Calculated properties

CdPt$_3$ (space group Pm$\bar{3}$m) was studied in r²SCAN+SOC, where its calculated VBM–CBM gap equals 0.0 eV. Within GW (G0W0 from HSE06), La$_2$Sr$_3$O$_5$Te (space group P4/mmm) is found to have a calculated VBM–CBM gap of 2.3 eV. Within HSE06, Ga$_2$Au$_2$Ba (space group I4/mmm) (+2.25% uniaxial strain parallel to [001]) is found to have a calculated VBM–CBM gap of 0.0 eV. IrLu (space group P6$_3$/mmc) (+1.2% uniaxial strain parallel to [0001]) was studied in r²SCAN, where its calculated VBM–CBM gap equals 0.0 eV. AlCu$_4$Sc (space group F$\bar{4}$3m) was studied in HSEsol, where its calculated VBM–CBM gap equals 0.0 eV. TlCdFBr2 (space group P21/m) was studied in DD-PBE0, where its calculated VBM–CBM gap equals 4.8 eV. Within HSEsol, NaZnAsO4 (space group I-4) (+1% uniaxial strain along [100]) is found to have a calculated VBM–CBM gap of 4.9 eV. Zn$_4$CdO$_5$ (space group R3m) (+2% (0001) biaxial strain) was studied in r²SCAN-L, where its calculated VBM–CBM gap equals 0.4 eV. Within HISS, Al$_4$Cu$_2$NiRu (space group Pmmm) is found to have a calculated VBM–CBM gap of 0.0 eV. Rb6OTe2 (space group P-3m1) was studied in r²SCAN+D3(BJ)-ATM, where its calculated VBM–CBM gap equals 1.9 eV. Within HSE06, MnPt$_2$Fe (space group C2/m) (remark: doubtful: the cell isn't fully relaxed) is found to have a calculated VBM–CBM gap of 0.0 eV. W$_4$Zn$_3$CdO$_{16}$ (space group P2) (at the lattice parameters of MgZn$_3$W$_4$O$_{16}$) was studied in PBEsol, where its calculated VBM–CBM gap equals 2.8 eV.